- Y₂Sc₂O in P4/mmm, tetragonal: r2SCAN real part of the dielectric function at 633 nm -0.88, imaginary part of the dielectric constant at a wavelength of 633 nm 11
- TiMnCo2Pt2Al2 in P-4m2: r2SCAN real part of the dielectric function at 633 nm 19, imaginary part of the dielectric constant at a wavelength of 633 nm 20
- Ag₅Au₆Sb in Immm, orthorhombic: r2SCAN real part of the dielectric function at 633 nm -16, imaginary part of the dielectric constant at a wavelength of 633 nm 12
- MnCoGe in P-62m, hexagonal: r2SCAN real part of the dielectric function at 633 nm 10, imaginary part of the dielectric constant at a wavelength of 633 nm 25
- La₄Pd₂Ga₅ in P2/m, monoclinic: r2SCAN real part of the dielectric function at 633 nm -7.4, imaginary part of the dielectric constant at a wavelength of 633 nm 18
- AgGa₇Al₃ in P3m1, trigonal: r2SCAN real part of the dielectric function at 633 nm -38, imaginary part of the dielectric constant at a wavelength of 633 nm 33
- HfTiMo₄ in F-43m, cubic: r2SCAN real part of the dielectric function at 633 nm 0.64, imaginary part of the dielectric constant at a wavelength of 633 nm 41
- Ca₄Ag₂In in P6₃/mmc, hexagonal: r2SCAN real part of the dielectric function at 633 nm -9.9, imaginary part of the dielectric constant at a wavelength of 633 nm 8.0
- La₃ZnSn in C2/m, monoclinic: r2SCAN real part of the dielectric function at 633 nm -2.5, imaginary part of the dielectric constant at a wavelength of 633 nm 22
- Sr₂Mg₅Ag₄ in Immm, orthorhombic: r2SCAN real part of the dielectric function at 633 nm -16, imaginary part of the dielectric constant at a wavelength of 633 nm 8.9
- La2Ir5Ga2 in R-3m: r2SCAN real part of the dielectric function at 633 nm -5.1, imaginary part of the dielectric constant at a wavelength of 633 nm 23
- HfZn₃ in P6₃/mmc, hexagonal: r2SCAN real part of the dielectric function at 633 nm -2.6, imaginary part of the dielectric constant at a wavelength of 633 nm 20
- Pd2CuAl in Fm-3m: r2SCAN real part of the dielectric function at 633 nm -7.2, imaginary part of the dielectric constant at a wavelength of 633 nm 11
- CaMg4In2 in P42/mnm: r2SCAN real part of the dielectric function at 633 nm -12, imaginary part of the dielectric constant at a wavelength of 633 nm 22
- Cu₂TiSb in P4/mmm, tetragonal: r2SCAN real part of the dielectric function at 633 nm 4.6, imaginary part of the dielectric constant at a wavelength of 633 nm 18
- Hf₃ZrPt₂ in P4mm, tetragonal: r2SCAN real part of the dielectric function at 633 nm 0.88, imaginary part of the dielectric constant at a wavelength of 633 nm 30
- LaNiP in P63/mmc: r2SCAN real part of the dielectric function at 633 nm 9.3, imaginary part of the dielectric constant at a wavelength of 633 nm 14
- Zn₁₇In₂ in R-3m, rhombohedral: r2SCAN real part of the dielectric function at 633 nm -42, imaginary part of the dielectric constant at a wavelength of 633 nm 26
- Mg6RhBi2 in P-62m: r2SCAN real part of the dielectric function at 633 nm -0.55, imaginary part of the dielectric constant at a wavelength of 633 nm 18
- C in Fmmm: r2SCAN+rVV10 real part of the dielectric function at 633 nm 4.6, imaginary part of the dielectric constant at a wavelength of 633 nm 5.8
- Sc2NbPd9 in P4/mmm: r2SCAN real part of the dielectric function at 633 nm 5.9, imaginary part of the dielectric constant at a wavelength of 633 nm 37
- AuGeTe in P21/c: r2SCAN+rVV10 real part of the dielectric function at 633 nm 7.0, imaginary part of the dielectric constant at a wavelength of 633 nm 18
- ZrB in Pnma, orthorhombic: r2SCAN real part of the dielectric function at 633 nm 6.1, imaginary part of the dielectric constant at a wavelength of 633 nm 15
- AgSb4Se7 in P-3m1: r2SCAN+rVV10 real part of the dielectric function at 633 nm 22, imaginary part of the dielectric constant at a wavelength of 633 nm 19
- Au₅Zn₂In in Cmmm, orthorhombic: r2SCAN real part of the dielectric function at 633 nm -19, imaginary part of the dielectric constant at a wavelength of 633 nm 18
- Y₂Al in P6₃/mmc, hexagonal: r2SCAN real part of the dielectric function at 633 nm -1.2, imaginary part of the dielectric constant at a wavelength of 633 nm 14
- TiGeTe in P4/nmm, tetragonal: r2SCAN+rVV10 real part of the dielectric function at 633 nm 10, imaginary part of the dielectric constant at a wavelength of 633 nm 17
- La₂Mg₃Cu₉ in C222, orthorhombic: r2SCAN real part of the dielectric function at 633 nm -7.5, imaginary part of the dielectric constant at a wavelength of 633 nm 15
- Y2Ni2Ag3 in Cmmm: r2SCAN real part of the dielectric function at 633 nm -4.2, imaginary part of the dielectric constant at a wavelength of 633 nm 18
- Sc₂AgIn in P4/mmm, tetragonal: r2SCAN real part of the dielectric function at 633 nm 0.51, imaginary part of the dielectric constant at a wavelength of 633 nm 14
- Ba₂MgAl₇ in P-4m2, tetragonal: r2SCAN real part of the dielectric function at 633 nm 1.6, imaginary part of the dielectric constant at a wavelength of 633 nm 32
- Zr₆RuPd in I4/mmm, tetragonal: r2SCAN real part of the dielectric function at 633 nm -8.2, imaginary part of the dielectric constant at a wavelength of 633 nm 27